First-principles data

* monoclinic Na2ZnSnSTe3 (space group Cm): PET-OMat-S (machine-learned potential) lowest ω_opt(Γ) (< 0 if imaginary) 42.26 cm-1
* tetragonal Ag2CuAsSe4 (space group I-4): PBEsol lowest ω_opt(Γ) (< 0 if imaginary) 12.05 cm-1